Computed values

| crystal | space group | theory | remark | ΔHf [eV per atom] |
|---|---|---|---|---|
| Ga3BP4 | Pmm2 | r2SCAN+D3(BJ) | doubtful: it includes the strain energy of another functional's geometry | -0.37 |
| Cs3Ag3Sb2 | R-3m, no. 166 | LDA | doubtful: it includes the strain energy of another functional's geometry | -0.31 |
| ordered YPdCd0.5Hg0.5Ge2 | C222, no. 21 | r²SCAN | - | -0.53 |
| Pb5SSe4 | I4/mmm | LDA | doubtful: it includes the strain energy of another functional's geometry | -0.52 |
| YAu2Sn | I4/mmm, no. 139 | PET-MAD-S 1.6 (machine-learned potential) | - | -0.70 |
| GaB4P4Sb | Imm2, no. 44 | PBEsol | - | -0.10 |
| MgIn2SiO6 | R-3, no. 148 | WC | - | -2.27 |
| Ca2Co3Zn | R-3m, no. 166 | MACE-MPA-0 (machine-learned potential) | - | 0.03 |
| Be5Pd | F-43m, no. 216 | r²SCAN | - | -0.32 |
| ordered Sr0.25Ca0.75Se2 | P2, no. 3 | HSE06 | - | -1.40 |
| BaZn2Sb | P4mm, no. 99 | AM05 | - | -0.19 |
| Sn4PbSi3 | R3m, no. 160 | LDA | - | 0.20 |
| CaPtMnSi2 | I-4m2, no. 119 | PBEsol | - | -0.72 |
| Pd5Pt | P4/mmm, no. 123 | PET-OMAD-S (machine-learned potential) | - | -0.01 |
| Sn4Pb | I4/m | SOGGA | - | -0.07 |
| Cd3Se2Te | P3m1, no. 156 | rVV10 | doubtful: it includes the strain energy of another functional's geometry | -0.48 |
| MgScPtAu | F-43m, no. 216 | PET-MAD-S 1.6 (machine-learned potential) | - | -0.93 |
| Au2ZnSiSe2S2 | C2, no. 5 | r²SCAN | - | -0.39 |
| Cd5SSe3Te | Imm2 | SG4 | - | -0.48 |
| InAl5P6 | C222, no. 21 | LAK | doubtful: it includes the strain energy of another functional's geometry | -0.70 |
| Cd4SSe2Te | P2/m | PET-MAD-S 1.6 (machine-learned potential) | - | -0.58 |
| Ti3W3Si4 | Amm2, no. 38 | r²SCAN | - | -0.54 |
| HfGeO4 | Cmmm, no. 65 | r²SCAN | - | -2.80 |
| BaAg3In | I4mm, no. 107 | r2SCAN+SOC | - | -0.25 |